First-principles data

When the (110) surface of Heusler Ru2TiSn in Fm-3m (6.6 Å film) is calculated with GGA-PBEsol, the E_surf is 2.28 J/m^2.
We ran GGA-PBEsol on the zirconium nitride (10-10) surface in P6_3/mmc (film 11.0 angstroms in thickness) and found that its E_surf is 1.75 J/m^2.
When the (0001) surface of ilmenite CdSnO3 in R-3 (20.0 Å film) is calculated with GGA-PBE (remark: doubtful: it includes the strain energy of another functional's geometry), the E_surf is 0.63 J/m^2.
When the InBP2 (11-20) surface in R3m (film 3.7 angstroms in thickness) is calculated with PET-MAD-S 1.6 (machine-learned potential), the E_surf is 0.24 J/m^2.
When the Nb2Al (11-20) surface in P6_3/mmc (film 9.3 angstroms in thickness) is calculated with SevenNet-0 (machine-learned potential), the E_surf is 2.02 J/m^2.
When the fcc copper (001) surface (film 7.1 angstroms in thickness) is calculated with DFT-LDA, the E_surf is 1.98 J/m^2. When Cu (Fm-3m) is measured, the mean surface energy is 1.67 J/m² (near melting point).
When the monoclinic sodium hydroxide (010) surface (film 5.1 angstroms in thickness) is calculated with DFT-LDA (remark: doubtful: it includes the strain energy of another functional's geometry), the E_surf is 0.60 J/m^2.
We ran AM05 on the (100) surface of anatase-type ZrO2 in I41/amd (4.0 Å film) (remark: doubtful: it includes the strain energy of another functional's geometry) and found that its E_surf is 0.78 J/m^2. Measurements on ZrO2 (amorphous) find a mean surface energy of 0.5 J/m² (surface in air, drop solution calorimetry).